Computed values

At the rSCAN level, In4GaBP6 in Cm (remark: doubtful: it includes the strain energy of another functional's geometry) shows an energy of formation of -0.2 eV per atom. At the PET-OMat-S (machine-learned potential) level, C<sub>2</sub>SiTa in P3m1, #156 shows an energy of formation of 0.0 eV per atom. At the MACE-MPA-0 (machine-learned potential) level, La<sub>4</sub>Mn<sub>3</sub>RuSi<sub>4</sub> in Pmm2, #25 shows an energy of formation of -0.6 eV per atom. At the MACE-MPA-0 (machine-learned potential) level, AsGaInSb in Cm, #8 shows an energy of formation of -0.2 eV per atom. At the PBE level, ScAl2P3 in P-6m2 shows an energy of formation of -0.7 eV per atom. At the LDA level, Cl<sub>5</sub>P in P2<sub>1</sub>/c, #14 (remark: doubtful: it includes the strain energy of another functional's geometry) shows an energy of formation of -0.8 eV per atom. In the lab, Cl5P (P4/n) shows a formation enthalpy of -443.5 kJ/mol, or -0.7661 eV/atom (298 K). At the PET-MAD-S 1.6 (machine-learned potential) level, Al<sub>3</sub>As<sub>4</sub>In in Amm2, #38 shows an energy of formation of -0.5 eV per atom. According to LDA, CaIn<sub>3</sub>Sn<sub>3</sub>Zr in P4mm, #99 (remark: doubtful: it includes the strain energy of another functional's geometry) has an energy of formation of -0.3 eV per atom. At the PBE+U level, O<sub>12</sub>Sr<sub>4</sub>TiV<sub>3</sub> in C2/m, #12 shows an energy of formation of -3.1 eV per atom. At the PET-OMat-S (machine-learned potential) level, CdPb<sub>4</sub>SeTe<sub>4</sub> in R3m, #160 shows an energy of formation of -0.4 eV per atom. According to r²SCAN+rVV10, V3TiS4Se4 in P-6m2 (remark: doubtful: it includes the strain energy of another functional's geometry) has an energy of formation of -1.0 eV per atom. At the MACE-MPA-0 (machine-learned potential) level, Ge<sub>3</sub>N<sub>8</sub>Zr<sub>3</sub> in R3, #146 shows an energy of formation of -0.6 eV per atom.